ωB97M-V//ωB97X-D3(BJ) run on gas-phase dissociation SnCl3(dmae)⁻ → SnCl3⁻ + dmae, dmae: 2-dimethylaminoethoxo (remark: not checked against measurements) finished: fragmentation energy at 0 K = 1.42 eV
ωB97M-V//ωB97X-D3(BJ) run on gas-phase dissociation ReO2(OMe)⁻ → ReO2 + OCH3⁻ (remark: not checked against measurements) finished: fragmentation energy at 0 K = 5.07 eV
ωB97M-V//ωB97X-D3(BJ) run on Bi⁺ + SH dissociation channel of gaseous Bi(SH)⁺ (remark: not checked against measurements; an atom's spin-orbit lowering may be too small) finished: fragmentation energy at 0 K = 1.75 eV
ωB97M-V//ωB97X-D3(BJ) run on the gas-phase dissociation AlMe2(GeH3)⁺ → AlMe2⁺ + GeH3 (remark: not checked against measurements) finished: fragmentation energy at 0 K = 0.73 eV
ωB97M-V//ωB97X-D3(BJ) run on the gas-phase dissociation Ir(SiH3)⁺ (rearranged) → Ir⁺ + SiH3 (remark: not checked against measurements; a ground state's spin is unsure) finished: fragmentation energy at 0 K = 4.81 eV
ωB97M-V//ωB97X-D3(BJ) run on gas-phase reaction H2NO⁻ → HNO⁻ + H (remark: not checked against measurements) finished: fragmentation energy at 0 K = 2.47 eV
ωB97M-V//ωB97X-D3(BJ) run on the gas-phase dissociation GeH(OMe)3⁺ → GeH(OMe)2⁺ + OCH3 (remark: not checked against measurements) finished: fragmentation energy at 0 K = 1.41 eV
ωB97M-V//ωB97X-D3(BJ) run on gas-phase dissociation Ge(SMe)4⁻ → Ge(SMe)3 + SMe⁻ (remark: not checked against measurements) finished: fragmentation energy at 0 K = 1.88 eV